{"formula": "α-cristobalite SiO2(101) with 4.9 NH2 per nm²", "case": "Sn atom (in C6H18N3Sn; bonded to 3 N, and to N of the surface) of the adsorbed product of the step N-H* + Sn(NMe2)4 → N-Sn(NMe2)3* + HNMe2, coverage 0.61 per nm²", "xc": "r2SCAN ΔSCF on r2SCAN+rVV10 geometries", "remark": "not checked against measurements; one of several forms of this termination; the surface is metastable, as it has a lower form; the product may have lower forms", "core-level shift ΔE_B of Sn 3d5/2 referenced to Sn bonded to 4 N in isolated TDMASn molecules [eV]": -0.73, "initial-state part of the Sn 3d5/2 shift (relative to Sn bonded to 4 N in gaseous Sn(NMe2)4) [eV]": -0.19, "final-state (screening) part of the Sn 3d5/2 shift (relative to Sn bonded to 4 N in gaseous Sn(NMe2)4) [eV]": -0.54}
{"formula": "bare SnO2 rutile (110) surface", "case": "surface Sn atom (bonded to 5 O, and to N of the adsorbate; 1.3 Å below the adsorbate-free surface's top heavy atom) beside reacted HfCp(NMe2)3 (split into C9H17HfN2 (on O) and C2H6N (on Sn)), coverage = 0.78/nm2", "xc": "HSE06 ΔSCF on r2SCAN+rVV10 geometries", "remark": "its lab check passed, but had no case like this; other products may be lower", "Sn 3d5/2 relative binding energy (substrate line set to zero) [eV]": -0.26}
{"formula": "bare α-Al2O3(0001)", "case": "Sn atom (bonded to 3 Cl, and to 2 O of the surface) of intact adsorbed SnCl4, coverage 0.73 per nm²", "xc": "HSE06 ΔSCF on r2SCAN+rVV10 geometries", "remark": "not checked against measurements; partly dissociated, with a bond stretched by over 18%; at best metastable, as a reacted form is lower; less sure, as electrons probably drifted into a level that the hole pulls down", "shift in Sn 3d5/2 core ionisation energy relative to tin attached to 4 Cl in SnCl4 gas [eV]": -2.16}
{"formula": "clean (100) facet of the cubic polymorph of TaN (distorted structure)", "case": "Sn atom (bonded to 4 N, and to N of the surface) of intact adsorbed Sn(NMe2)4, coverage = 0.65/nm2", "xc": "RPBE ΔSCF on r2SCAN+rVV10 geometries", "remark": "not checked against measurements; the thin slab distorts; the surface is metastable, as it has a lower form; the slab is probably too thin, so it may be 0.4 eV off; at best metastable, as a reacted form is lower", "core-level Sn 3d5/2 binding-energy shift (relative to Sn bonded to 4 N in gaseous Sn(NMe2)4, after adding the adsorbate-free surface's work function) [eV]": -1.61}